[r²SCAN+rVV10] Ge(110) surface with each topmost Ge atom bonded to one H atom, etch step (*Ge)(*GeH)2GeH + H2O(g) → (*Ge)(*GeH)2Ge(OH) + H2(g) (H2O replacing H), supercell cross-section 1.36 nm² (remark: its k-points omit Γ, so the gap may be too wide): calculated gap between the highest occupied and lowest unoccupied levels of the thin slab before reaction, including surface states = 2.13 eV, calculated energy gap E_g of the thin slab with its surface states at the transition state = 2.03 eV, calculated E_g (thin slab with surface states, after the step, any gaseous product desorbed) = 2.12 eV
[r²SCAN+rVV10] hydrogen-terminated Si(111) surface, reaction SiHCl3(g) + H* → SiHCl2* + HCl(g) (exchange with a surface group; the two bonds swap partners) at a surface Si atom, slab area 1.15 nm² per cell (remark: its k-points omit Γ, so the gap may be too wide): calculated gap between the highest occupied and lowest unoccupied levels of the unreacted thin slab (surface states included) = 1.26 eV, calculated band gap E_g of the thin slab with surface states at the transition-state geometry = 1.27 eV, calculated post-reaction bandgap of the thin slab with surface states included and any volatile product desorbed = 1.26 eV